Simulation summary

SG4 gives an aluminum dopant on a germanium site ($\mathrm{Al_{Ge}}$) in Ge1 Ni3 Pt1 Si3 [R3, rhombohedral] (1 in 4) (remark: doubtful: it includes the strain energy of another functional's geometry) a substitution energy E$_{sub}$ of -1.27 eV.
MACE-MPA-0 (machine-learned potential) gives a substitutional ruthenium dopant ($\mathrm{Ru_{Nb}}$) in columbium [Im-3m, cubic] (1 in 32) a substitution energy E$_{sub}$ of -1.13 eV.
AM05 predicts that Hf substituting for Yb (3-fold site) in Yb5Cu2Cd [Fmmm] (1 in 20) (remark: doubtful: it includes the strain energy of another functional's geometry) has a substitution energy E$_{sub}$ of 1.51 eV.
SCAN+rVV10 gives a manganese dopant on an iron site ($\mathrm{Mn_{Fe}}$) in Fe1 Ir1 Si2 Y1 [I-4m2, tetragonal] (1 in 5) (remark: doubtful: it includes the strain energy of another functional's geometry) a substitution energy E$_{sub}$ of -0.30 eV.